Computed values

Σ5 (310)[001] symmetric tilt grain boundary of Cu3Au-type Al3Sc with substitutional W on Sc sites, solute coverage 0.95 atoms/nm² / RPBE (remark: not checked against measurements) / segregation energy at the most favorable site relative to the corresponding bulk Al3Sc site, negative if segregating: -0.71 eV